Simulation summary

Calculations on cobaltous chloride (CoCl2) (space group Pbca) with DFT (PBE) yield a magnetic moment of 0.33 μB per atom.

Calculations on Ra3AsBr3 (space group Pm-3m) with r2SCAN+rVV10 yield a magnetic moment of 0.00 μB per atom.

With r2SCAN+rVV10, we obtain for palladium(IV) fluoride (PdF4) (space group Fdd2) a magnetic moment of 0.00 μB per atom.

Calculations on Sr2Mn2ZnP2O2 (space group I4/mmm) with DFT (r2SCAN) yield a magnetic moment of 0.00 μB per atom.

Calculations on KWF7 (space group R3) with DFT (r2SCAN) yield a magnetic moment of 0.00 μB per atom.

Calculations on Bi2O2S (space group C2/m) with r2SCAN+rVV10 yield a magnetic moment of 0.00 μB per atom.

With hybrid DFT (HSE06), we obtain for strontium difluoride (SrF2) (space group Pnma) a magnetic moment of 0.00 μB per atom.

With r2SCAN+U, we obtain for SrMnHf2O6 (space group R3) a magnetic moment of 0.00 μB per atom.

With r2SCAN+rVV10, we obtain for aluminum orthoniobate (AlNbO4) (space group Cmcm) a magnetic moment of 0.00 μB per atom.

Calculations on Mn2Fe2O5 (space group Cmcm) with r2SCAN+rVV10 yield a magnetic moment of 0.00 μB per atom.

With DFT (r2SCAN), we obtain for Ba3Mn4Ni2P6 (space group Fmmm) a magnetic moment of 0.00 μB per atom.

With DFT (PBE), we obtain for LiVF6 (space group Fm-3m) a magnetic moment of 0.00 μB per atom.

With DFT (r2SCAN), we obtain for cadmium manganite (CdMn2O4) (space group I41/amd) a magnetic moment of 0.00 μB per atom.

Calculations on BaZn(CO3)2 (space group R-3c) with DFT (r2SCAN) yield a magnetic moment of 0.00 μB per atom.

Calculations on MoO(P2O7) (space group P1) with r2SCAN+U yield a magnetic moment of 0.00 μB per atom.

With DFT (r2SCAN), we obtain for CsCu4Se3 (space group P4/mmm) a magnetic moment of 0.00 μB per atom.

With r2SCAN+rVV10, we obtain for cubic sodium tungsten bronze (NaWO3) a magnetic moment of 0.00 μB per atom.

Calculations on KNa2P (space group Pmmn) with LAK yield a magnetic moment of 0.00 μB per atom.

Calculations on SrCaCu4S4 (space group P-3m1) with DFT (r2SCAN) yield a magnetic moment of 0.00 μB per atom.

With r2SCAN+rVV10, we obtain for thallium bismuth diselenide (TlBiSe2) (space group P-3m1) a magnetic moment of 0.00 μB per atom.

Calculations on La6Mn4P4O7 (space group Pccm) with DFT (r2SCAN) yield a magnetic moment of 0.00 μB per atom.

With r2SCANh, we obtain for bismuth orthotantalate (BiTaO4) (space group I41/a) a magnetic moment of 0.00 μB per atom.

Calculations on HgBe3Te4 (space group I-42m) with hybrid DFT (HSE06) yield a magnetic moment of 0.00 μB per atom.

With DFT (r2SCAN), we obtain for Ti3TaC2N2 (space group R-3m) a magnetic moment of 0.00 μB per atom.